First-principles data

r²SCAN gives ordered SrI0.25Br1.75 [Cm, monoclinic] an electron effective mass m* of 0.36 m0.

WC predicts that GeO4Ti [Pmmm, orthorhombic] ([100] axis strained uniaxially by +1%) has an electron effective mass m* of 0.43 m0.

DFT-LDA predicts that ordered ZrS1.5Se0.5 [P3m1, trigonal] has an electron effective mass m* of 0.61 m0.

PBE+D3(BJ) gives ReVS3Te [Pmn21] (remark: doubtful: the gap is so narrow that the bands may be inverted) an electron effective mass m* of 0.51 m0.

GGA-PBE gives ordered Zr0.5Ti0.5O2 [P-4m2, tetragonal] (pressure: 2 GPa) (remark: doubtful) an electron effective mass m* of 1.07 m0.

GGA-PBE predicts that 15R-CSi [R3m, rhombohedral] has an electron effective mass m* of 0.35 m0. When it is measured, the electron mass is 1 m_e (15R).

r2SCAN+SOC gives GeTiO3 [P4mm] (remark: doubtful) an electron effective mass m* of 1.28 m0.

SCAN predicts that ordered Al0.75In0.25N [Pm-3m, cubic] has an electron effective mass m* of 0.36 m0.

GGA-PBEsol predicts that the cesium copper titanium selenide Cs2Cu2TiSe4 [P42/mcm, tetragonal] (pressure: 1.5 GPa) has an electron effective mass m* of 0.72 m0.

optB88-vdW gives the magnesium lead selenide Mg2Pb3Se5 [I4/mmm, tetragonal] ([100] axis strained uniaxially by -0.8%) an electron effective mass m* of 0.20 m0.

GGA-PBEsol predicts that NaLiS [P63/mmc] has an electron effective mass m* of 0.29 m0.

GLLB-SC gives rock-salt AgCl [Fm-3m] an electron effective mass m* of 0.29 m0. In experiments on it, the electron mass is 0.43 m_e (polaron).